Calculations on Hf3Ge (Pm-3n) with DFT (r2SCAN) yield a Poisson's ratio (Hill) of 0.314, a longitudinal sound speed in the polycrystalline material of 3.844 km/s, a S-wave velocity of the polycrystalline material of 2.002 km/s and a Debye temperature ΘD from the average sound velocity of 246.3 K. With PET-MAD-S 1.6 (machine-learned potential), we obtain for vacancy-ordered double perovskite Cs2TeCl6 (Fm-3m) (-0.5% uniaxial strain along [110]) an energy difference ΔE with respect to the unstrained lattice of 0.056 meV/atom and a σ (uniaxial, tension positive) of -0.100 GPa.